Within DFT (r2SCAN), the (101̄0) surface of Mn-Ni-Ga compound MnNi₃Ga₂ [P3̄m1, No. 164] (d_slab = 10.5 Å) is found to have a magnetic moment of 0.77 μB per atom.

V2WPd12 [I4/m] was studied in DFT-PBEsol, where its formation energy equals -0.19 eV per atom.

Within DFT-PBEsol, the (101) surface of Ta-Rh-Co compound Ta₄RhCo [P4/mcc, No. 124] (d_slab = 3.9 Å) is found to have a density of states within about 0.2 eV of the Fermi level of 1.077 states/eV per atom.

The (110) surface of Sr₂Sc₂O₅ (strontium scandium oxide) [C2/m, No. 12] (d_slab = 7.7 Å) was studied in DFT (r2SCAN), where its surface energy equals 1.13 J/m².

A two-dimensional (2D) nanosheet of PbAt₂ [R3̄m, No. 166] (2 layers thick) was studied in HISS+SOC, where its electron affinity equals 4.45 eV.

Within DFT (r2SCAN), a neutral titanium-on-molybdenum antisite defect (Ti_Mo) (site 4 of 4) in Ti-Mo compound TiMo₇ [P4/mmm, No. 123] (calculated in a cell of 32 atoms) is found to have a density of states within about 0.4 eV of the Fermi level of 0.560 states/eV per atom.

Neutral interstitial bromine (Brᵢ) in ZrBr₂I₂ [C2/c, No. 15] (calculated in a cell of 30 atoms) was studied in M11 (remark: doubtful), where its calculated widest gap near the Fermi level equals 5.364 eV.

The (010) surface of VCoNi₂Si₅ (vanadium cobalt nickel silicide) [Imm2, No. 44] (d_slab = 7.6 Å) was studied in hybrid DFT (HSE06), where its density of states within about 0.2 eV of the Fermi level equals 0.336 states/eV per atom.

A neutral gallium vacancy defect (Vac_Ga) in GaInB₂As₄ [P1, No. 1] (32-site supercell, all Δμ = 0 relative to the elemental phases) was studied in r²SCAN+D3(BJ)-ATM, where its formation energy equals 2.41 eV.

A sheet of Sn2PtSe6 [P-31m] (1 layer) was studied in rVV10, where its cleavage energy equals 0.38 J/m².

The (110) surface of Zr-Ta-Zn compound Zr₅TaZn₄ [P4/mmm, No. 123] (d_slab = 4.7 Å) was studied in hybrid DFT (HSE06) (remark: doubtful), where its density of states within about 0.2 eV of the Fermi level equals 0.844 states/eV per atom.

MgPbSnSe₃ (magnesium lead tin selenide) [P3m1, No. 156] was studied in hybrid DFT (HSE06), where its lattice constant a equals 4.160 Å, its lattice constant c equals 10.30 Å, its density equals 6.318 g/cm³, its mean distance to the nearest neighbour equals 2.904 Å and its shortest distance between two atoms equals 2.795 Å.